{"compound": "NH-decorated O vacancy near the interface of orthorhombic HfO2(100) on an amorphous SiO2 layer", "system": "located 0.3 Å inside the orthorhombic HfO2 layer from interface 1", "method": "DFT (r2SCAN)", "remark": "one site in one model; a metastable level in HSE06; the passivant doesn't stay bonded at the defect; a nearby site is lower; a lower state of another sort isn't counted; includes a wider rearrangement of the stack; its depth differs with its charge; the same calculation in HSE06 missed its lab check", "transition level above valence band of orthorhombic HfO2 (+3/+2) [eV]": 1.39}
{"compound": "V_O near the interface of orthorhombic HfO2 with its (100) face on amorphous Al2O3", "system": "o-HfO2, d = 5.8 Å from interface 2, 3 Hf neighbours", "method": "hybrid DFT (HSE06)", "remark": "one site in one model; this method missed its lab check", "transition level above valence band of orthorhombic HfO2 (+2/+1) [eV]": 3.69, "transition level below conduction band of orthorhombic HfO2 (+2/+1) [eV]": 2.35, "transition level above valence band of amorphous Al2O3 (+2/+1) [eV]": 3.12, "transition level below conduction band of amorphous Al2O3 (+2/+1) [eV]": 2.31, "transition level above valence band of orthorhombic HfO2 (+1/0) [eV]": 4.14, "transition level below conduction band of orthorhombic HfO2 (+1/0) [eV]": 1.89}